Computed values

monoclinic BaMnSe<sub>4</sub>Si in P2<sub>1</sub>/m, no. 11 by r2SCAN+rVV10 shifted to the HSE06 gap => calculated excess of the optical onset over the energy gap 0.56 eV, lowest photon energy with direct absorption coefficient α<sub>dir</sub> ≥ 10 μm⁻¹ 3.42 eV, α<sub>direct</sub> at λ = 589 nm 0.00 per μm, theoretical maximum power conversion efficiency of a 0.5 μm thick solar cell from direct absorption 6.5 %
orthorhombic strontium yttrium telluride SrY<sub>2</sub>Te<sub>4</sub> in Cmcm, no. 63 by r2SCAN+rVV10 shifted to the HSE06 gap => calculated excess of the optical onset over the energy gap 0.72 eV, lowest photon energy with direct absorption coefficient α<sub>dir</sub> ≥ 10 μm⁻¹ 2.58 eV, α<sub>direct</sub> at λ = 589 nm 2.7 per μm, theoretical maximum power conversion efficiency of a 0.5 μm thick solar cell from direct absorption 14.0 %
monoclinic cesium potassium copper phosphide Cs<sub>3</sub>KCu<sub>2</sub>P<sub>2</sub> in Pm, no. 6 by r2SCAN+rVV10 shifted to the HSE06 gap => calculated excess of the optical onset over the energy gap 0.20 eV, lowest photon energy with direct absorption coefficient α<sub>dir</sub> ≥ 10 μm⁻¹ 2.35 eV, α<sub>direct</sub> at λ = 589 nm 3.0 per μm, theoretical maximum power conversion efficiency of a 0.5 μm thick solar cell from direct absorption 24.0 %
monoclinic barium manganese molybdenum oxide Ba<sub>3</sub>MnMo<sub>2</sub>O<sub>9</sub> in C2, no. 5 by r2SCAN+U shifted to the HSE06 gap => calculated excess of the optical onset over the energy gap 0.90 eV, lowest photon energy with direct absorption coefficient α<sub>dir</sub> ≥ 10 μm⁻¹ 1.88 eV, α<sub>direct</sub> at λ = 589 nm 21 per μm, theoretical maximum power conversion efficiency of a 0.5 μm thick solar cell from direct absorption 12.2 %
AgSn2TeS3 in R-3m by r2SCAN+rVV10 shifted to the HSE06 gap => calculated excess of the optical onset over the energy gap 0.84 eV, lowest photon energy with direct absorption coefficient α<sub>dir</sub> ≥ 10 μm⁻¹ 1.98 eV, α<sub>direct</sub> at λ = 589 nm 13 per μm, theoretical maximum power conversion efficiency of a 0.5 μm thick solar cell from direct absorption 7.5 %
trigonal indium vanadium telluride In<sub>2</sub>VTe<sub>4</sub> in P-3m1, no. 164 by r2SCAN+rVV10 shifted to the HSE06 gap => calculated excess of the optical onset over the energy gap 0.06 eV, lowest photon energy with direct absorption coefficient α<sub>dir</sub> ≥ 10 μm⁻¹ 2.41 eV, α<sub>direct</sub> at λ = 589 nm 6.9 per μm, theoretical maximum power conversion efficiency of a 0.5 μm thick solar cell from direct absorption 30.7 %
monoclinic lithium neodymium holmium telluride Li<sub>3</sub>NdHo<sub>2</sub>Te<sub>6</sub> in C2/m, no. 12 by r2SCAN+rVV10 shifted to the HSE06 gap (remark: 4f levels left out) => calculated excess of the optical onset over the energy gap 1.25 eV, lowest photon energy with direct absorption coefficient α<sub>dir</sub> ≥ 10 μm⁻¹ 2.82 eV, α<sub>direct</sub> at λ = 589 nm 0.00 per μm, theoretical maximum power conversion efficiency of a 0.5 μm thick solar cell from direct absorption 5.0 %
rhombohedral copper platinum bromide Cu<sub>2</sub>PtBr<sub>6</sub> in R-3, no. 148 by r2SCAN+rVV10 shifted to the HSE06 gap => calculated excess of the optical onset over the energy gap 0.26 eV, lowest photon energy with direct absorption coefficient α<sub>dir</sub> ≥ 10 μm⁻¹ 1.93 eV, α<sub>direct</sub> at λ = 589 nm 36 per μm, theoretical maximum power conversion efficiency of a 0.5 μm thick solar cell from direct absorption 21.2 %
monoclinic indium aluminum nitride In<sub>3</sub>AlN<sub>4</sub> in Cm, no. 8 by r2SCAN shifted to the HSE06 gap => calculated excess of the optical onset over the energy gap 0.08 eV, lowest photon energy with direct absorption coefficient α<sub>dir</sub> ≥ 10 μm⁻¹ 2.67 eV, α<sub>direct</sub> at λ = 589 nm 7.1 per μm, theoretical maximum power conversion efficiency of a 0.5 μm thick solar cell from direct absorption 30.4 %
MnSb4Se7 in C2/m by r2SCAN+rVV10 shifted to the HSE06 gap => calculated excess of the optical onset over the energy gap 0.22 eV, lowest photon energy with direct absorption coefficient α<sub>dir</sub> ≥ 10 μm⁻¹ 1.28 eV, α<sub>direct</sub> at λ = 589 nm 44 per μm, theoretical maximum power conversion efficiency of a 0.5 μm thick solar cell from direct absorption 21.6 %
monoclinic cerium gallium selenide CeGaSe<sub>2</sub> in P2<sub>1</sub>/m, no. 11 by r2SCAN shifted to the HSE06 gap => calculated excess of the optical onset over the energy gap 0.29 eV, lowest photon energy with direct absorption coefficient α<sub>dir</sub> ≥ 10 μm⁻¹ 2.96 eV, α<sub>direct</sub> at λ = 589 nm 0.00 per μm, theoretical maximum power conversion efficiency of a 0.5 μm thick solar cell from direct absorption 10.7 %
orthorhombic rubidium sodium platinum sulfide RbNaPtS<sub>2</sub> in Cmc2<sub>1</sub>, no. 36 by r2SCAN shifted to the HSE06 gap => calculated excess of the optical onset over the energy gap 0.71 eV, lowest photon energy with direct absorption coefficient α<sub>dir</sub> ≥ 10 μm⁻¹ 3.17 eV, α<sub>direct</sub> at λ = 589 nm 0.00 per μm, theoretical maximum power conversion efficiency of a 0.5 μm thick solar cell from direct absorption 3.4 %
C17H14AgClN2O5 in P21/m by r2SCAN+rVV10 shifted to the HSE06 gap => calculated excess of the optical onset over the energy gap 0.10 eV, lowest photon energy with direct absorption coefficient α<sub>dir</sub> ≥ 10 μm⁻¹ 3.50 eV, α<sub>direct</sub> at λ = 589 nm 0.00 per μm, theoretical maximum power conversion efficiency of a 0.5 μm thick solar cell from direct absorption 7.4 %
La3BeInS7 in P63 by r2SCAN shifted to the HSE06 gap => calculated excess of the optical onset over the energy gap 0.13 eV, lowest photon energy with direct absorption coefficient α<sub>dir</sub> ≥ 10 μm⁻¹ 3.71 eV, α<sub>direct</sub> at λ = 589 nm 0.00 per μm, theoretical maximum power conversion efficiency of a 0.5 μm thick solar cell from direct absorption 8.0 %
monoclinic sodium palladium indium oxide Na<sub>4</sub>PdIn<sub>3</sub>O<sub>8</sub> in C2/m, no. 12 by r2SCAN shifted to the HSE06 gap => calculated excess of the optical onset over the energy gap 0.06 eV, lowest photon energy with direct absorption coefficient α<sub>dir</sub> ≥ 10 μm⁻¹ 2.57 eV, α<sub>direct</sub> at λ = 589 nm 0.00 per μm, theoretical maximum power conversion efficiency of a 0.5 μm thick solar cell from direct absorption 15.6 %
BaAg2GeS4 in I-42m by r2SCAN shifted to the HSE06 gap => calculated excess of the optical onset over the energy gap 1.23 eV, lowest photon energy with direct absorption coefficient α<sub>dir</sub> ≥ 10 μm⁻¹ 3.33 eV, α<sub>direct</sub> at λ = 589 nm 0.00 per μm, theoretical maximum power conversion efficiency of a 0.5 μm thick solar cell from direct absorption 3.3 %
LiAgPa2S6 in R3 by r2SCAN shifted to the HSE06 gap => calculated excess of the optical onset over the energy gap 0.10 eV, lowest photon energy with direct absorption coefficient α<sub>dir</sub> ≥ 10 μm⁻¹ 2.24 eV, α<sub>direct</sub> at λ = 589 nm 0.00 per μm, theoretical maximum power conversion efficiency of a 0.5 μm thick solar cell from direct absorption 18.0 %
Sr2ZnAs2 in Cmc21 by r2SCAN+rVV10 shifted to the HSE06 gap => calculated excess of the optical onset over the energy gap 0.22 eV, lowest photon energy with direct absorption coefficient α<sub>dir</sub> ≥ 10 μm⁻¹ 2.43 eV, α<sub>direct</sub> at λ = 589 nm 5.8 per μm, theoretical maximum power conversion efficiency of a 0.5 μm thick solar cell from direct absorption 27.0 %
trigonal yttrium magnesium neptunium oxide YMgNpO<sub>6</sub> in P-31c, no. 163 by r2SCAN shifted to the HSE06 gap + spin-orbit coupling => calculated excess of the optical onset over the energy gap 0.04 eV, lowest photon energy with direct absorption coefficient α<sub>dir</sub> ≥ 10 μm⁻¹ 4.05 eV, α<sub>direct</sub> at λ = 589 nm 0.00 per μm, theoretical maximum power conversion efficiency of a 0.5 μm thick solar cell from direct absorption 8.1 %
monoclinic hafnium titanium sulfide HfTiS<sub>6</sub> in Pm, no. 6 by r2SCAN+rVV10 shifted to the HSE06 gap => calculated excess of the optical onset over the energy gap 0.16 eV, lowest photon energy with direct absorption coefficient α<sub>dir</sub> ≥ 10 μm⁻¹ 2.40 eV, α<sub>direct</sub> at λ = 589 nm 3.3 per μm, theoretical maximum power conversion efficiency of a 0.5 μm thick solar cell from direct absorption 24.9 %
Ag2In2SiS6 in Cc by r2SCAN shifted to the HSE06 gap => calculated excess of the optical onset over the energy gap 0.27 eV, lowest photon energy with direct absorption coefficient α<sub>dir</sub> ≥ 10 μm⁻¹ 3.57 eV, α<sub>direct</sub> at λ = 589 nm 0.00 per μm, theoretical maximum power conversion efficiency of a 0.5 μm thick solar cell from direct absorption 13.0 %
monoclinic potassium thallium osmium chloride KTl<sub>2</sub>OsCl<sub>8</sub> in P2/m, no. 10 by r2SCAN+rVV10 shifted to the HSE06 gap => calculated excess of the optical onset over the energy gap 0.10 eV, lowest photon energy with direct absorption coefficient α<sub>dir</sub> ≥ 10 μm⁻¹ 0.90 eV, α<sub>direct</sub> at λ = 589 nm 8.4 per μm, theoretical maximum power conversion efficiency of a 0.5 μm thick solar cell from direct absorption 20.6 %
monoclinic bismuth magnesium sulfide Bi<sub>4</sub>MgS<sub>7</sub> in Cm, no. 8 by r2SCAN+rVV10 shifted to the HSE06 gap => calculated excess of the optical onset over the energy gap 0.08 eV, lowest photon energy with direct absorption coefficient α<sub>dir</sub> ≥ 10 μm⁻¹ 2.37 eV, α<sub>direct</sub> at λ = 589 nm 1.8 per μm, theoretical maximum power conversion efficiency of a 0.5 μm thick solar cell from direct absorption 23.3 %
orthorhombic lanthanum sulfide LaS<sub>2</sub> in Pnma, no. 62 by r2SCAN shifted to the HSE06 gap => calculated excess of the optical onset over the energy gap 1.51 eV, lowest photon energy with direct absorption coefficient α<sub>dir</sub> ≥ 10 μm⁻¹ 2.88 eV, α<sub>direct</sub> at λ = 589 nm 0.0061 per μm, theoretical maximum power conversion efficiency of a 0.5 μm thick solar cell from direct absorption 3.5 %